{"compound": "gas-phase DI channel e⁻ + TeF6 → 2e⁻ + TeF5⁺ + F", "method": "PBE0-D3(BJ)//ωB97X-D3(BJ)", "remark": "not checked against measurements", "thermochemical threshold energy at 0 K [eV]": 14.80}
{"compound": "the gas-phase dissociative ionization e⁻ + Zr(allyl)Cl3 → Zr(allyl)Cl2⁺ + Cl + 2 e⁻", "method": "PBE0-D3(BJ)//ωB97X-D3(BJ)", "remark": "not checked against measurements", "thermochemical threshold energy at 0 K [eV]": 11.27}
{"compound": "reaction SiCl(NH2)(g) + e⁻ → Si(NH2)⁻(g) + Cl(g)", "method": "ωB97M-V//ωB97X-D3(BJ)", "remark": "not checked against measurements; a ground state's spin is unsure", "thermochemical threshold energy at 0 K [eV]": 4.68}
{"compound": "gas-phase dissociative ionization e⁻ + nPrNH2 → CH3CH2CH2NH⁺ (rearranged) + H + 2 e⁻", "system": "parent molecule: propylamine", "method": "CCSD(T)//ωB97X-D3(BJ)", "thermochemical threshold energy at 0 K [eV]": 9.45}
{"compound": "gas-phase DI channel e⁻ + InH2Cl → 2e⁻ + InH2⁺ + Cl", "method": "r2SCAN-D4//ωB97X-D3(BJ)", "remark": "not checked against measurements", "thermochemical threshold energy at 0 K [eV]": 10.96}
{"compound": "gas-phase dissociative ionization e⁻ + SiH2(SMe) → SiH2 + SMe⁺ + 2 e⁻", "method": "ωB97M-V//ωB97X-D3(BJ)", "remark": "not checked against measurements", "thermochemical threshold energy at 0 K [eV]": 11.80}
{"compound": "gas-phase dissociative electron attachment e⁻ + GaMeBr2 → GaMeBr + Br⁻", "method": "B2GP-PLYP-D3(BJ)//ωB97X-D3(BJ)", "remark": "not checked against measurements", "thermochemical threshold energy at 0 K [eV]": 0.55}
{"compound": "gas-phase dissociative ionization e⁻ + NiCpF → NiF + Cp⁺ + 2 e⁻", "method": "r2SCAN-D4//ωB97X-D3(BJ)", "remark": "not checked against measurements; an electronic state is unsure", "thermochemical threshold energy at 0 K [eV]": 12.10}
{"compound": "the gas-phase dissociative ionization e⁻ + GeMe3(OSiH3) → GeMe3 + SiH3O⁺ (rearranged) + 2 e⁻", "method": "PBE0-D3(BJ)//ωB97X-D3(BJ)", "remark": "not checked against measurements", "thermochemical threshold energy at 0 K [eV]": 10.92}
{"compound": "gas-phase dissociative ionization e⁻ + TiCpBr → TiCp + Br⁺ + 2 e⁻", "method": "B2GP-PLYP-D3(BJ)//ωB97X-D3(BJ)", "remark": "not checked against measurements; a ground state's spin is unsure", "thermochemical threshold energy at 0 K [eV]": 16.57}
{"compound": "electron-impact fragmentation of RuI2(CO) gas into the anion RuI2⁻ and the cation CO⁺", "method": "PBE0-D3(BJ)//ωB97X-D3(BJ)", "remark": "not checked against measurements", "thermochemical threshold energy at 0 K [eV]": 12.90}
{"compound": "gas-phase dissociative electron attachment e⁻ + ZnMe(SiH3) → Zn(SiH3) + CH3⁻", "method": "PBE0-D3(BJ)//ωB97X-D3(BJ)", "remark": "not checked against measurements", "thermochemical threshold energy at 0 K [eV]": 2.98}
{"compound": "the gas-phase dissociative electron attachment e⁻ + HfH3Cl → HfH2Cl + H⁻", "method": "r2SCAN-D4//ωB97X-D3(BJ)", "remark": "not checked against measurements", "thermochemical threshold energy at 0 K [eV]": 2.57}
{"compound": "gas-phase dissociative electron attachment e⁻ + AlCl(NEtMe) → AlCl⁻ + NEtMe", "method": "PBE0-D3(BJ)//ωB97X-D3(BJ)", "remark": "not checked against measurements", "thermochemical threshold energy at 0 K [eV]": 1.63}
{"compound": "the gas-phase dissociative ionization e⁻ + CClBr2I → CClBr2⁺ + I + 2 e⁻", "method": "r2SCAN-D4//ωB97X-D3(BJ)", "thermochemical threshold energy at 0 K [eV]": 9.30}
{"compound": "gas-phase dissociative ionization e⁻ + HtBu-amd → (CH3)3CNHC(CH2)NC(CH3)3⁺ (rearranged) + H + 2 e⁻", "system": "parent molecule: N,N'-di-tert-butylacetamidine", "method": "ωB97M-V//ωB97X-D3(BJ)", "thermochemical threshold energy at 0 K [eV]": 9.83}